Computed values

At the GGA-PBE level, the (010) face of ordered TaAs₀.₅P₀.₅ (Imm2, #44) (6.8 Å thick film) shows a surface energy σ of 2.4 J/m². At the GGA-PBEsol level, ordered Al₀.₂₅In₀.₇₅As (P4̄3m, #215) shows a cell parameter a of 5.982 Å, a density of 5.207 g/cm³, a nearest-neighbor distance averaged over all atoms of 2.537 Å and an average distance between As and its 4 nearest neighbours of 2.592 Å. At the GGA-PBE level, the (110) face of CsCl-type PdMg (6.8 Å thick film) shows a density of states within about 0.2 eV of the Fermi energy of 0.393 states/eV per atom. At the MACE-MPA-0 (machine-learned potential) level, Cl incorporated on the S sublattice (ClS) (site 3 of 6) in WZrPdS₆ (Cm, #8) (sublattice concentration 1/18) (remark: doubtful: it includes the strain energy of another functional's geometry) shows a substitutional energy of -1.0 eV. According to GGA-PBEsol, the (110) face of rocksalt TiN (Fm3̄m, #225) (10.3 Å thick film) (remark: doubtful: it includes the strain energy of another functional's geometry) has a surface energy σ of 3.0 J/m². At the HSE06 hybrid DFT level, P incorporated on the O sublattice (PO) (next to 2 Cd and 4 Mg) in CdMg₂O₃ (C2/m, #12) (8.33% P substitution) (remark: doubtful: a missing or small moment may come from starting with too little spin, or none) shows a computed largest energy gap near the Fermi level of 0.722 eV, a computed HOMO-LUMO energy gap ΔEHL of 0.000 eV, a net μ_spin per cell of 0.000 μ_B and a maximum spin magnetic moment on a single atom of 0.000 μ_B. According to PBE+D3, a neutral S-on-Sb antisite (6-fold site) in Sb2SSeTe (R3m) (35-atom cell, from the pure elements) (remark: doubtful: it includes the strain energy of another functional's geometry) has a defect formation energy of 1.6 eV. According to DFT-LDA, CrOBr (Pmmn, #59) has a magnetic moment per atom of 1.0 μB/atom. According to PBEsol+D3, Mg incorporated on the Ga sublattice (MgGa) in β-HGaO₂ (Pmn2₁, #31) (sublattice concentration 1/8) has a net μ_spin per cell of 0.998 μ_B and a maximum spin magnetic moment on a single atom of 0.137 μ_B. At the GGA-PBE level, the (11-20) surface of CdHgZn2S4 (P3m1) (3.9 Å film) shows an EA of 3.5 eV. At the GGA-PBE level, the (100) surface of ZrHfO4 (I-4m2) (4.0 Å film) shows a surface energy σ of 0.8 J/m². At the RPBE level, the (100) face of ordered PdGe₀.₅Si₀.₅ (P2₁, #4) (4.9 Å thick film) shows a workfunction of 4.4 eV.